Simulation summary

## Sc₂Ti₂O₇ (scandium titanium oxide) in C2/m
G₀W₀@r2SCAN, with spin-orbit coupling where it matters, at 300 K results
m*_DOS (electrons, G0W0): 6.11 mₑ

## Ag2CdGeS4 in Pna21
G₀W₀@r2SCAN, with spin-orbit coupling where it matters, at 300 K results
m*_DOS (electrons, G0W0): 0.17 mₑ

## BiTiNbO₆ (bismuth titanium niobium oxide) in P1
G₀W₀@r2SCAN, with spin-orbit coupling where it matters, at 300 K results
m*_DOS (electrons, G0W0): 1.28 mₑ

## Na₂ZnPtO₄ (sodium zinc platinum oxide) in P2/m
G₀W₀@r2SCAN, with spin-orbit coupling where it matters, at 300 K results
m*_DOS (electrons, G0W0): 0.63 mₑ

## Ba2ThZrO6 in C2/m
G₀W₀@r2SCAN, with spin-orbit coupling where it matters, at 300 K results
m*_DOS (electrons, G0W0): 0.66 mₑ

## double perovskite Ba₂InNbO₆
G₀W₀@r2SCAN, with spin-orbit coupling where it matters, at 300 K results
m*_DOS (electrons, G0W0): 6.70 mₑ